According to DFT-HSE06, a Zr3SiO(100) slab (Cmcm, #63) (film 7.0 angstroms in thickness) (remark: doubtful: it includes the strain energy of another functional's geometry) has a specific surface energy of 2.07 J m-2. At the DFT-PBEsol level, a neutral vacant Sr site (VSr) in SrYAl4 intermetallic (F-43m, #216) (vs. pure elements, 24 atoms/cell) shows a formation energy E_f of 1.70 eV. According to GAM, WSi3C4 (Fmm2, #42) (remark: doubtful: the cells may be in different spin or electronic states, so their differences needn't come from the stated change) has a volume of 11.1 Å³ per atom. According to DFT-HSE06, a double perovskite La2CoPtO6(010) slab (film 8.7 angstroms in thickness) has a magnetization M of 0.37 Bohr magnetons per atom.